First-principles data

the reaction CH2CH* → CH2C* + H* on Si-terminated TiSi(210) (axes b < c < a) / optB88-vdW//rev-vdW-DF2 (remark: the same calculation in rev-vdW-DF2 missed its lab check) / activation energy from the adsorbed reactant 0.88 eV
reaction Ir(MeCp)(chd)* → Ir(cyclo[C(CH2)CHCHCHCH])(chd)* + H* on Ir(111), chd: 1,3-cyclohexadiene / RPBE//rev-vdW-DF2 (remark: the reactant is unbound in this method, so this means little) / activation energy from the adsorbed reactant 0.58 eV
SiH2SiH2* → 2 SiH2* on Ni/Si-terminated NiSi(111) / rev-vdW-DF2 (remark: this method missed its lab check) / activation energy from the adsorbed reactant 0.21 eV
the reaction cyclo[CH(SiCl2)CHCHCHCH]* → (Cp)* + SiCl2* on Sc/Si-terminated ScSi(010) (axes c < a < b) / RPBE//rev-vdW-DF2 (remark: the program warned about an electronic state; the saddle is mainly another motion than the bond's breaking; further bonds break past the saddle) / activation energy from the adsorbed reactant 0.44 eV
the reaction ZnF* → Zn* + F* on Ru(0001) / optB88-vdW//rev-vdW-DF2 (remark: the same calculation in rev-vdW-DF2 missed its lab check) / activation energy from the adsorbed reactant 0.33 eV
reaction Mo(CH3NCH2)(N(CH3)2)* → Mo(N(CH3)2)* + CH3NCH2* on Mo(321) / RPBE//rev-vdW-DF2 / activation energy from the adsorbed reactant 0.67 eV
reaction W(N(CH3)2)* → W(CH3NCH2)* + H* on Si-terminated tetragonal WSi2(112) / RPBE//rev-vdW-DF2 (remark: the barrier may be too low, as DFT didn't follow the whole path) / activation energy from the adsorbed reactant 0.97 eV
splitting of surface-bound Ta(CO)4 into surface-bound Ta(CO)3 and CO on the nitrogen-terminated (10-11) face of the epsilon phase of TaN / optB88-vdW//rev-vdW-DF2 (remark: the same calculation in rev-vdW-DF2 missed its lab check) / activation energy from the adsorbed reactant 0.37 eV
detachment of the CH2CHCHCHCHCH ring from Rh(cyclo[CH2CHCHCHCHCH])* on Rh(111), with both the ring and Rh remaining adsorbed / rev-vdW-DF2 (remark: this method missed its lab check; DFT didn't follow the whole path) / activation energy from the adsorbed reactant 0.80 eV
reaction Al(MeCp)I* → AlI* + (MeCp)* on Al/Sc-terminated Al3Sc(111) / r²SCAN+rVV10//rev-vdW-DF2 (remark: the same calculation in rev-vdW-DF2 missed its lab check; an adsorbate has partly split) / activation energy from the adsorbed reactant 0.23 eV
elementary step CF2C(O)CC(CF3)O* + * → CF3C(O)CC(CF)O* + F* on Cu(111) / r²SCAN+rVV10//rev-vdW-DF2 (remark: the same calculation in rev-vdW-DF2 missed its lab check) / activation energy from the adsorbed reactant 0.70 eV
the reaction Al(N(CH3)2)(acac)* → Al(N(CH3)2)* + acac* on Al/Co-terminated CoAl(110), acac: acetylacetonate / r²SCAN+rVV10//rev-vdW-DF2 (remark: the same calculation in rev-vdW-DF2 missed its lab check; DFT didn't follow the whole path; the slab's lower magnetic state isn't used) / activation energy from the adsorbed reactant 0.91 eV
the reaction H2O* → OH* + H* on Ni(111) / r²SCAN+rVV10//rev-vdW-DF2 (remark: the same calculation in rev-vdW-DF2 missed its lab check) / activation energy from the adsorbed reactant 1.00 eV / apparent activation energy relative to the gas-phase reactant 0.41 eV
*Si2H6 → *SiH3SiH2 + *H on NiSi2(111) (Si-terminated) / RPBE//rev-vdW-DF2 (remark: the reactant is unbound in this method, so this means little) / activation energy from the adsorbed reactant 0.67 eV
SiClI2(ads) → SiClI(ads) + I(ads) on C54-TiSi2(131) (Si/Ti termination, a < b < c) / RPBE//rev-vdW-DF2 / activation energy from the adsorbed reactant 0.05 eV
the reaction CH2CHCCH* → CHCHCCH* + H* on Si-terminated IrSi(011) (axes b < a < c) / r²SCAN+rVV10//rev-vdW-DF2 (remark: the same calculation in rev-vdW-DF2 missed its lab check) / activation energy from the adsorbed reactant 0.71 eV / apparent activation energy relative to the gas-phase reactant -2.52 eV
dissociation of adsorbed Mo(C6H6) into adsorbed Mo and adsorbed C6H6 on the Si-terminated Mo3Si(110) surface / RPBE//rev-vdW-DF2 (remark: a much lower path may exist; DFT didn't follow the whole path) / activation energy from the adsorbed reactant 2.87 eV
decomposition of adsorbed (CH3)2NNH2 to adsorbed N(CH3)2 and adsorbed NH2 on Hf/N-terminated HfN(100) / r²SCAN+rVV10//rev-vdW-DF2 (remark: the same calculation in rev-vdW-DF2 missed its lab check; the program warned about an electronic state) / activation energy from the adsorbed reactant 0.29 eV / apparent activation energy relative to the gas-phase reactant -1.34 eV
elementary step WOCl3* + * → WCl3* + O* on W(110) / rev-vdW-DF2 (remark: this method missed its lab check; the saddle has no imaginary mode on a rigid slab; further bonds break past the saddle) / activation energy from the adsorbed reactant 0.61 eV
the reaction Me-amd* → CH3NC(CH3)NCH2* + H* on Al/Ir-terminated IrAl(110), Me-amd: N,N'-dimethylacetamidinate / rev-vdW-DF2 (remark: this method missed its lab check) / activation energy from the adsorbed reactant 0.67 eV
reaction Mo(HN(CH3)2)(N(CH3)2)3(NH)* → Mo(N(CH3)2)3(NH)* + HN(CH3)2* on Mo/N-terminated β-Mo2N(001) / rev-vdW-DF2 (remark: this method missed its lab check; the barrier may be too low, as DFT didn't follow the whole path; a much lower path may exist; the saddle is mainly another motion than the bond's breaking) / activation energy from the adsorbed reactant 1.85 eV
SiCl3N(CH3)2* → N(CH3)2* + SiCl3* on Ni-terminated δ-Ni2Si(100) (lattice parameters b < a < c) / r²SCAN+rVV10//rev-vdW-DF2 (remark: the same calculation in rev-vdW-DF2 missed its lab check; DFT didn't follow the whole path) / activation energy from the adsorbed reactant 0.98 eV / apparent activation energy relative to the gas-phase reactant -0.72 eV
SiBrI3_ads → SiI3_ads + Br_ads on silicon-terminated tetragonal MoSi2(112) / optB88-vdW//rev-vdW-DF2 (remark: the same calculation in rev-vdW-DF2 missed its lab check) / activation energy from the adsorbed reactant 0.21 eV / apparent activation energy relative to the gas-phase reactant -0.74 eV